r²SCAN molecular dynamics gives the recoil ejection of AlF from the surface of aluminum (110) (clean starting surface, added fluorine coverage 8.9 nm⁻²) (collective kick of the AlF unit (shared ligands in) along the surface normal, outward, 7 Al–Al and 1 F–Al bonds to the surface, Al at −4.31 Å relative to the highest atom, 0.90 nm² cell, 0 K, one 6.032 eV trajectory) a magnetic moment enclosed by the atom-centred spheres of the AlF at a simulation time of 592.42 fs of 0.00 μB and a magnetic moment enclosed by the atom-centred spheres of the AlF at a simulation time of 621.84 fs of 0.00 μB.